DFT results

Formula; System; Functional; Remark; Result
Si3N4 (amorphous, surface NH2: 4.3 nm⁻², surface NH: 4.3 nm⁻²); etch step (*N)3Si(NH2) + HF(g) → (*N)3SiF + NH3(g) (HF replacing NH2), reaction site: Si, initial bonds to N: 1.73, 1.73, 1.79 and 1.79 Å, bond broken: 1.73 Å, cell area: 1.16 nm²; r2SCAN+rVV10; "one patch of a glass that a learned potential made; one site of one small amorphous model; the surface is metastable, as it has a lower form"; "E_HOMO (slab, before reaction, vs. vacuum) -4.52 eV; lowest unoccupied level of the slab relative to the vacuum level before reaction -0.78 eV"
Ge(100)-(2×1), with one H on each dimer atom; etch step (*Ge)2(*GeH)GeF + HCl(g) → (*Ge)2GeClF + *GeH2 (HCl breaking the Ge-Ge dimer bond), 1.28 nm² cell; r2SCAN+rVV10; its k-points omit Γ, so the gap may be too wide; "E_HOMO (slab, before reaction, vs. vacuum) -5.22 eV; lowest unoccupied level of the slab relative to the vacuum level before reaction -3.83 eV"
single-silanol-terminated (101) surface of α-cristobalite SiO2 with a hydroxyl density of 4.9 nm⁻²; "etch step (*O)2HfF2 + HCl(g) → (*O)HfClF2···*OH (HCl adding across the Hf-O back bond; once the site has reacted with 1 HF; Hf in place of the reacting Si atom; the site also has a dative bond to *OH), periodic slab with a lateral area of 1.63 nm²"; r2SCAN+rVV10; -; "E_HOMO (slab, before reaction, vs. vacuum) -8.31 eV; lowest unoccupied level of the slab relative to the vacuum level before reaction -1.82 eV; Δμ_z per cell (TS − initial surface, z pointing out of the surface) -0.05 e Å"
OH/H-terminated Si(100)-(2×1) (one of each per dimer, all OH on the same side of the dimer row); full inhibitor layer of butanethiol (bound by BuSH + OH* → C4H9S* + H2O), inhibitor coverage 3.4 nm⁻² (molecules), 1.18 nm² cell; r2SCAN+rVV10; this layer may not form; "top of the occupied states of the slab on the absolute (vacuum) energy scale -4.66 eV; LUMO energy of the slab relative to the vacuum level -3.24 eV"
AgCl surface with (100) orientation; lateral cell area of 1.81 nm²; HSE06-D3(BJ)//r2SCAN+rVV10; the whole slab distorted, so it may not be the real surface; "energy of the slab's highest occupied electronic state, with the vacuum level at zero -6.84 eV; CBM of the slab vs. vacuum -4.13 eV"
(0001)-oriented 4H-SiC in which every outermost silicon atom carries one hydrogen atom; etch step (*C)3SiH + H2O(g) → (*C)3Si(OH) + H2(g) (H2O replacing H), periodic slab with a lateral area of 0.98 nm²; r2SCAN+rVV10; on the hexagonally stacked one of this polytype's two terraces; "highest occupied orbital energy ε_HOMO of the slab relative to E_vac (post-step, any volatile product removed) -6.02 eV; E_LUMO of the reacted slab (E_vac = 0, any gas product removed) -3.20 eV; dipole moment change Δμ_z per cell (z pointing out of the surface, after minus before the step, any volatile product removed) 0.06 e Å"
m-HfO2(-111), initially bare, θ(HF) = 3.1 nm⁻²; lateral cell area of 1.31 nm²; r2SCAN+rVV10; a rebuilt layer, which a real surface needn't reach; "energy of the slab's highest occupied electronic state, with the vacuum level at zero -7.22 eV; CBM of the slab vs. vacuum -2.76 eV"
dimerized Si0.5Ge0.5(100)-(2×1) with all dimer atoms singly capped by chlorine; "etch step (*Ge)(*Si)GeCl2 + Cl2(g) → (*Ge)GeCl3 + *SiCl (Cl2 breaking the Ge-Si back bond; once the site has reacted with 1 Cl2), at the Ge that starts bonded to Cl at 2.18, Cl at 2.27, Si at 2.44 and Ge at 2.52 Å, whose 2.44 Å bond breaks, 1.22 nm² cell"; r2SCAN+rVV10; "includes the strain of a crowded layer; its k-points omit Γ, so the gap may be too wide; one random arrangement of the alloy"; "E_HOMO (slab, before reaction, vs. vacuum) -6.28 eV; lowest unoccupied level of the slab relative to the vacuum level before reaction -4.85 eV; highest occupied orbital energy ε_HOMO of the slab relative to E_vac (post-step, any volatile product removed) -6.55 eV; E_LUMO of the reacted slab (E_vac = 0, any gas product removed) -5.02 eV"
α-Al2O3 (0001) surface without adsorbates; etch step SF4(g) → F (on 1 Al) + SF3 (near the surface, with no covalent bond to it), where the SF3 is held as a cation (SF4 breaking its S-F bond), periodic slab with a lateral area of 1.37 nm²; r2SCAN+rVV10; -; "E_HOMO (slab, before reaction, vs. vacuum) -6.70 eV; lowest unoccupied level of the slab relative to the vacuum level before reaction -1.34 eV; Δμ_z per cell (TS − initial surface, z pointing out of the surface) -0.05 e Å"
amorphous MoO3 with 4.1 OH per nm² (a model of molybdenum's native oxide); full inhibitor layer of pyridine (bound by pyridine → C5H4N* + H*), 1.46 nm² cell, 2.0 molecules per nm²; r2SCAN+rVV10; "its electronic state is in doubt; not fully relaxed; one more molecule would fit; one patch of a glass that a learned potential made; sensitive to the site; some protons have moved; this layer may not form"; "top of the occupied states of the slab on the absolute (vacuum) energy scale -3.63 eV; LUMO energy of the slab relative to the vacuum level -3.21 eV"
initially bare diamond(100), with symmetric dimers (2×1), after adsorbing 19.8 H per nm²; 1.01 nm² cell; r2SCAN+rVV10; "a rebuilt layer, which a real surface needn't reach; r2SCAN+rVV10's magnetism here may be an artefact; this method missed its lab check on level shifts"; "energy of the slab's highest occupied electronic state, with the vacuum level at zero -4.28 eV; CBM of the slab vs. vacuum -0.42 eV"
amorphous Si2N2O with 1.7 NH2, 3.4 OH and 3.4 NH per nm²; etch step (*NH)2(*O)SiF + HF(g) + H2O(g) → (*NH)(*O)SiF2 + *NH2 + H2O(g) (HF breaking the Si-N back bond, with H2O as the proton's relay), at the Si that starts bonded to F at 1.59, O at 1.64, N at 1.69 and N at 1.71 Å, whose 1.71 Å bond breaks, 1.18 nm² cell; r2SCAN+rVV10; "its edge-sharing tetrahedra may be unusually reactive; one patch of a glass that a learned potential made; one site of one small amorphous model; the surface is metastable, as it has a lower form"; "highest occupied orbital energy ε_HOMO of the slab relative to E_vac (post-step, any volatile product removed) -5.51 eV; E_LUMO of the reacted slab (E_vac = 0, any gas product removed) -1.11 eV; dipole moment change Δμ_z per cell (z pointing out of the surface, after minus before the step, any volatile product removed) 0.02 e Å"